Calculated properties

When the reaction AlH3(N(CH3)3)* → AlH3* + N(CH3)3* on Al-terminated θ-CuAl2(001) precovered with 1.1 dmap per nm² (1.83 nm² cell, dmap: 1-dimethylamino-2-propoxide) is calculated with RPBE//rev-vdW-DF2 (remark: the surface itself rearranges; no saddle was found on the path), the forward barrier on the proposed reaction coordinate, measured from the adsorbed reactant is 0.63 eV and the E_max(proposed path) − E(gas-phase reactant) is -0.18 eV. When a nonpolar o-phase (Pbcn) Hf0.5Zr0.5O2 (010) film with 5 layers of metal ions and vacuum on both sides (pristine surface, alternating planes of hafnium and zirconium, indexed using lattice parameters 4.9, 5.7 and 5.2 Å) is calculated with r²SCAN+rVV10 (remark: not checked against measurements), the cation layer 1–2 spacing (numbering from the higher-E_vac side) is 2.796 Å, the cation layer 2–3 spacing (numbering from the higher-E_vac side) is 2.832 Å, the cation layer 3–4 spacing (numbering from the higher-E_vac side) is 2.832 Å and the cation layer 4–5 spacing (numbering from the higher-E_vac side) is 2.773 Å. We ran DFT-PBEsol on pseudomorphic Rh on monolayer MoS2 (remark: the same calculation in r2SCAN+rVV10 missed its lab check on wetting) and found that its per-atom energy of deposited monolayer 1 relative to the unstrained bulk metal (negative if the film wets the substrate) is 1.72 eV, its per-atom energy of added monolayer 2 with the unstrained bulk metal as zero is 1.16 eV, its per-atom energy of added monolayer 3 with the unstrained bulk metal as zero is 0.41 eV, its change in surface energy on adding the first monolayer, relative to the bulk metal is 3.22 J m-2 and its adsorption energy per atom of the first monolayer, free-atom reference (positive = exothermic) is 4.96 eV. When an O atom (neighbours Ga at 1.89 Å (which has 4 O), Ga at 2.05 Å (5 O), In at 2.32 Å (5 O), In at 2.35 Å (5 O); 2.8 Å from the defect) at an O vacancy (charge 0; the missing O was bonded to 3 In and 1 Zn; nearest metals Zn at 1.6 Å, In at 1.6 Å, In at 2.3 Å, In at 2.5 Å and Ga at 3.6 Å) in amorphous InGaZnO4 (a-InGaZnO4) (spectrum broadened by 1 eV, photon energies calibrated using the experimental ZnO peak) is calculated with r²SCAN with half a core hole (remark: not checked against measurements; a learned potential made the glass), the O K-edge σ_abs at peak 1 of 2 is 1.35 Mb and the oxygen K-edge photoabsorption cross section at peak 2 of 2 is 0.86 Mb. We ran rev-vdW-DF2//r²SCAN+rVV10 on the reaction Sn* + 4 F* + Hhfac(g) → Sn vacancy + SnF3(hfac)(g) + HF(g) at a top Sn atom (originally bonded to 6 F) on SnF4 (001) (in-plane supercell area: 1.65 nm2) (remark: r2SCAN+rVV10 missed its lab check on which materials etch) and found that its net reaction energy per atom removed is 3.19 eV. When (111)-oriented polar orthorhombic Hf0.5Zr0.5O2 (space group Pca2_1) between short-circuited (0001)-oriented ruthenium electrodes (6 cation planes thick, ordered alloy, hcp Ru strained to fit the film, abrupt single-domain model, polarization counted from cubic fluorite, polarized from bottom to top, with one O vacancy just under cation plane 3 from the bottom (by its place in the cubic fluorite), on a site that is threefold in the bulk, one per 45 Å², neutral cell) is calculated with r²SCAN+rVV10 (remark: not checked against measurements; includes a change in the film far from the defect), the uncorrected vacancy formation energy referenced to O2 at 0 K is 6.53 eV. When centrosymmetric orthorhombic (Pbcn) HfO2 with Ti dopants on 6.25% of the metal sites (coherent with the (111) plane of the polar phase at +2% biaxial strain, in its own most stable orientation, one SQS supercell (Hf30Ti2O64)) is calculated with DFT-PBEsol (remark: not checked against measurements), the shortest pseudocubic lattice parameter is 4.973 Å, the intermediate pseudo-cubic cell parameter is 5.149 Å and the pseudocubic long-axis length is 5.533 Å. We ran RPBE on a Ge_Si center in TiSi2 [Cmcm] (4c Si position, closest atom Si at 2.38 Å) (remark: not checked against measurements) and found that its E_f − E_f,min for Ge sites, Ti-rich limit bounded by zero native defect formation energy is 0.00 eV, its E_f − E_f,min for Ge sites, Si-rich limit bounded by zero native defect formation energy is 0.00 eV and its formation energy above that of the most favorable Ge site, for chemical potentials at the middle of their allowed range is 0.00 eV. When F-atom loss on electron ionization of gaseous MoF5 (products: MoF4⁺ + F + 2 e⁻) is calculated with ωB97M-V//ωB97X-D3(BJ) (remark: not checked against measurements), the 0 K thermochemical limit for the reaction is 13.51 eV. We ran r²SCAN+rVV10 on MeSH adsorbed on bare monoclinic WO3(001) (coverage 0.92 × 10¹⁴ cm⁻², molecular state) (remark: not checked against measurements) and found that its electronic adsorption energy ΔE_ads, exothermic negative is -1.09 eV. We ran r²SCAN+rVV10//rev-vdW-DF2 on cleavage of oxygen from surface-bound MoOBr, with MoBr and O both staying adsorbed, on Mo3Si(110) terminated by silicon (remark: this method puts whole depositions too far uphill) and found that its energy of reaction with all species adsorbed separately is 0.42 eV. We ran LAK on r²SCAN geometries on an In atom (bonded to 6 O at 2.05 to 2.39 Å) in amorphous In-Ga-Zn oxide (In:Ga:Zn = 3:1:2) (defect-free, quenched sample 3) (remark: such values missed their lab check, which had only other elements; a learned potential made the glass) and found that its ¹¹⁵In C_Q is -278 MHz. When electron-impact production of Cl⁺ from gaseous AuCl with neutral Au and 2 free electrons in the final state is calculated with PBE0-D3(BJ)//ωB97X-D3(BJ) (remark: not checked against measurements), the 0 K thermochemical limit for the reaction is 15.88 eV. We ran r²SCAN+rVV10 on the reaction [C4H12NSi]* + Ru(cymene)(chd) → [C4H12NSi]Ru(cymene)* + chd (Ru(cymene)(chd) = (1,3-cyclohexadiene)(p-cymene)ruthenium) at a full inhibitor layer of bis(dimethylamino)dimethylsilane (bound by SiMe2(NMe2)2 + H* → SiC4H12N* + C2H7N; 2.1 per nm²), less one molecule per cell, on a-SiO2 (4.1 OH/nm²) (1.45 nm² periodic slab model) (remark: not checked against measurements; one patch of a glass that a learned potential made; other bonds change too; the reference layer relaxed to a lower form; the separated products may be too high; the slab has a lower form) and found that its overall reaction energy, separated reactants to separated products is 1.44 eV. We ran transition-state theory on rev-vdW-DF2//r²SCAN+rVV10 on the reaction O-H* + HfCp(NMe2)3 → O-Hf(C5H5)(NMe2)2* + HNMe2 (HfCp(NMe2)3 = (cyclopentadienyl)tris(dimethylamido)hafnium) at a full inhibitor layer of ethanethiol (bound by EtSH + OH* → C2H5S* + H2O; 3.3 per nm²) on a-HfO2 (6.7 OH/nm²) (A = 1.19 nm², P = 10 Pa) (remark: not checked against measurements; a surface atom is drawn up, over an unknown barrier; an unconfirmed saddle; one patch of a glass that a learned potential made; with estimated vibrations) and found that its Arrhenius activation energy of the reaction from the adsorbed state at 250 °C is 0.81 eV, its log10 of the first-order rate constant for reaction of the adsorbed species, in s⁻¹, at 250 °C is 3.1, its log10 of the reverse rate constant in s⁻¹ at 250 °C is 7.8 and its log10 γ (γ = reaction probability per collision) at 250 °C is -9.6. We ran DFT-HSE06 on an AsGaIn≡As• centre near the interface of Al2O3 on As-terminated In0.5Ga0.5As(001) (in In0.5Ga0.5As, 1.3 Å from the lower As-terminated In0.5Ga0.5As(001)/Al2O3 interface (no. 2)) (remark: one site in one model; a metastable level; the defect moves or rebonds away from this site; this method failed its lab check on Si and SiC) and found that its +1/0 CTL relative to the In0.5Ga0.5As VBM is 0.00 eV, its Ec − E(+1/0), In0.5Ga0.5As is 0.52 eV, its Fermi level above the amorphous Al2O3 VBM at which charge states +1 and 0 have equal formation energy is 3.58 eV and its EC − Et (+1/0, a-Al2O3) is 1.86 eV. We ran rev-vdW-DF2//r²SCAN+rVV10 on the reaction H* + H* → H2(g) (recombinative desorption) at two bonded surface atoms (Si-H and C-H) on H-covered 4H-SiC(11-20) (1.07 nm² simulation cell) (remark: not checked against measurements) and found that its reaction energy with products at infinite separation is 2.86 eV, its reaction energy, final state = products on the surface before desorption is 2.78 eV and its ΔE_des of the gaseous product is 0.08 eV. When SiHF3(a) → SiF3(a) + H(a) on the Mo(110) facet is calculated with harmonic transition-state theory on rev-vdW-DF2 (remark: this method missed its lab check on barriers; it probably has a faster way to split; no saddle, as the path falls straight to the products), the 200 °C forward rate constant, log10(k/s⁻¹) is 12.2, the 300 °C forward rate constant, log10(k/s⁻¹) is 12.2, the 400 °C forward rate constant, log10(k/s⁻¹) is 12.2, the log10 of the reverse reaction rate per site in s⁻¹ at unit coverages and 300 °C is -1.0 and the base-10 logarithm of the reactive sticking coefficient at 300 °C is -1.3. We ran r²SCAN+rVV10 on antipolar HfO2 (orthorhombic, Pbca, No. 61) with cation-site occupancies of 3.12% Gd and 3.12% Sc and a compensating O-site vacancy fraction of 1.56% (relaxed lattice parameters and positions (zero stress), one Hf30GdScO63 SQS, no configurational averaging) and found that its average Bader charge of Gd is 2.21 e, its average Bader charge of Hf is 2.73 e, its average Bader charge of Sc is 2.14 e and its average Bader charge of O is -1.37 e. When CC(O)CHC(C)O* → CHC(C)O* + CCO* on Rh(211) is calculated with rev-vdW-DF2 (remark: not checked against measurements), the energy of reaction with all species adsorbed separately is 0.15 eV. We ran RPBE-D3//r²SCAN+rVV10 on Ta(NMe2)5 adsorbed on chlorinated rutile TiO2(110), with 2.6 terminal Cl and 2.6 bridging Cl per nm² (coverage 0.87 × 10¹⁴ cm⁻², molecular state) (remark: not checked against measurements; the gap nearly closes, so it's sensitive to the cell and method; depends on the slab's thickness) and found that its electronic adsorption energy ΔE_ads, exothermic negative is -1.28 eV. We ran PBEsol on r²SCAN+rVV10 geometries on a tetragonal P4mm PbTiO3(001) slab between two Rh-terminated RhAl(001) contacts held at the same potential (abrupt interfaces, CsCl-type RhAl strained to match a single-domain, PbO-terminated film of 17 cation planes) (remark: not checked against measurements; the electrode is strained by up to 7.8%) and found that its electric field across the film thickness (negative when opposing the polarisation) is -0.9 MV/cm. When zb-GaN:In with In on 16.7% of cation sites (relaxed lattice parameters and positions (zero stress), one Ga40In8N48 SQS, no configurational averaging) is calculated with r²SCAN+rVV10, the V per cation is 23.86 Å3. We ran PBEsol on rescaled r²SCAN geometries on cleavage along the (110) plane of Si [Fd-3m] (for a stepped cleave in a cell measuring 7.69 by 10.88 Å) (remark: not checked against measurements) and found that its ideal work of separation to form two relaxed surfaces in the most favorable configuration found with r2SCAN is 3.06 J m-2.